Computed values

ScAl [Pm-3m], point defect Cl_i, P_Cl2 = 1 bar, solid solution only, compounds not considered by RPBE on rescaled r2SCAN geometries (remark: not checked against measurements) => common logarithm of the equilibrium Cl-to-host atom ratio in solid solution at 100 °C -22.2, common logarithm of the equilibrium Cl-to-host atom ratio in solid solution at 400 °C -14.3, common logarithm of the equilibrium Cl-to-host atom ratio in solid solution at 800 °C -10.6
amorphous In-Ga-O with In:Ga = 1:1, Ga atom (neighbours O at 1.89, 1.90, 1.92 and 2.05 Å; H at 1.71 Å; nearest metal Ga at 3.09 Å; 1.71 Å from the defect) at interstitial H (charge -1; as H on metal; nearest metals Ga at 1.7 Å, In at 2.0 Å, Ga at 3.3 Å, In at 3.3 Å and In at 3.4 Å) by LAK ΔSCF on r2SCAN geometries (remark: not checked against measurements; a learned potential made the glass; usually not the lowest form at this charge; without the cell's charged background, about 0.2 eV higher per unit of positive charge) => core-electron binding energy shift ΔCEBE of Ga 2p from the Ga mean in the defect-free film -0.07 eV
amorphous In-Ga-O with In:Ga = 1:2, Ga atom (neighbours O at 1.86, 1.88 and 1.89 Å; nearest metal Ga at 3.05 Å; 1.75 Å from the defect) with the most spin in its sphere at an O vacancy (charge +1; the missing O was bonded to 1 In and 2 Ga; nearest metals Ga at 1.8 Å, Ga at 1.9 Å, In at 2.0 Å, Ga at 3.0 Å and Ga at 3.3 Å) by LAK on r2SCAN geometries (remark: not checked against measurements; a learned potential made the glass; the isotropic part lacks core polarization; this form is never the stable one in HSE06) => ⁶⁹Ga Fermi-contact hyperfine constant 1992 MHz, ⁶⁹Ga hyperfine tensor principal component with the smallest absolute value 1931 MHz, principal ⁶⁹Ga hyperfine coupling constant of intermediate magnitude 1932 MHz, largest-magnitude principal component of the gallium-69 hyperfine interaction 2113 MHz
the gas-phase dissociative ionization e⁻ + IrCl2Br2 → IrClBr2 + Cl⁺ + 2 e⁻ by PBE0-D3(BJ)//ωB97X-D3(BJ) (remark: not checked against measurements; a ground state's spin is unsure) => thermochemical reaction threshold ΔE(0 K) 15.27 eV
single N-for-O substitution in an amorphous oxide with cation composition In:Ga:Zn = 1:1:4, O site with Ga–O = 1.82 Å and Zn–O = 1.89, 1.92 Å before defect formation, EF = E_CBM, chemical potentials from ½N2 and ½O2 by HSE06 (relaxed in HSE06) (remark: a learned potential made the glass; not checked against measurements, and a related check on crystals missed; one site in one model) => formation energy of the defect in the +1 charge state 6.14 eV, formation energy of the defect in the 0 charge state 4.39 eV, formation energy of the defect in the -1 charge state 4.49 eV
non-crystalline Al2O3 carrying 7.2 OH per nm² of surface, S atom (bonded to O of the surface; accepting 2 H bonds from O) of adsorbed atomic S, adsorption density 0.90 nm⁻² by PBEsol ΔSCF on r2SCAN+rVV10 geometries (remark: not checked against measurements; one small patch, and a learned potential made the glass; the surface is metastable, as it has a lower form; at best metastable, as a reacted form is lower; less sure, as electrons probably drifted into a level that the hole pulls down) => S 2p3/2 binding energy shift relative to S bonded to 2 H in gas-phase H2S -2.69 eV
antiparallel bilayer of WSi2N4 on MoSi2N4 midway between AbBcBbA BaAcAaB and AbBcBbA CbBaBbC stacking, stacking sequence read from the bottom up, capital letters denote anions, lattice-matched by strain by rev-vdW-DF2 (remark: not checked against measurements) => electrostatic potential offset between vacuum plateaus (top minus bottom) 1.1 mV
rutile TiO2 [P4_2/mnm], point defect Cu_i by r2SCAN with HSE06 band edges (remark: a lower state may be missing; such peaks were too low in GaN) => Eem (radiative h⁺ capture, initial charge +1) 1.17 eV